Simulation summary

Task: estimate the DFT (r2SCAN) result for CuNb4Si in P4/mcc.
Answer: mean atomic volume 16.2 A^3/atom

Task: estimate the DFT (r2SCAN) result for W7Ti in P4/mmm.
Answer: mean atomic volume 15.8 A^3/atom

Q: What does r2SCAN+U give for PuTlNa2Cl8 in P2/m?
A: The mean atomic volume is 27.9 A^3/atom.

Task: estimate the DFT (r2SCAN) result for Au4ZrMg5 in P4/mmm.
Answer: mean atomic volume 18.5 A^3/atom

Q: What does DFT (r2SCAN) give for CuPt3La2Ge4 in P-4m2?
A: The mean atomic volume is 19.2 A^3/atom.

Q: What does DFT (r2SCAN) give for La2Ag3Zn4Ga in P-4m2?
A: The mean atomic volume is 20.7 A^3/atom.

Task: estimate the DFT (r2SCAN) result for Ba2MgIn3 in Fmmm.
Answer: mean atomic volume 34.3 A^3/atom

Q: What does DFT (r2SCAN) give for Sc6RuPd5 in Cmmm?
A: The mean atomic volume is 17.6 A^3/atom.

Q: What does DFT (r2SCAN) give for RuAmSr2O6 in P2_1/c?
A: The mean atomic volume is 13.9 A^3/atom.

Q: What does r2SCAN+rVV10 give for K2CaNpSe4 in P2/m?
A: The mean atomic volume is 29.3 A^3/atom.

Task: estimate the DFT (r2SCAN) result for LiGeS in P-3m1.
Answer: mean atomic volume 20.2 A^3/atom

Task: estimate the DFT (r2SCAN) result for Cu8Ge in I4/mmm.
Answer: mean atomic volume 11.8 A^3/atom

Task: estimate the DFT (r2SCAN) result for SrHf(AsO4)2 in P-3.
Answer: mean atomic volume 15.0 A^3/atom

Q: What does r2SCAN+rVV10 give for Y3Te4 in Pbam?
A: The mean atomic volume is 33.5 A^3/atom.

Q: What does DFT (r2SCAN) give for Pd2IrRu in R3m?
A: The mean atomic volume is 14.4 A^3/atom.

Q: What does r2SCAN+rVV10 give for Y4SbTe3 in Cmmm?
A: The mean atomic volume is 29.1 A^3/atom.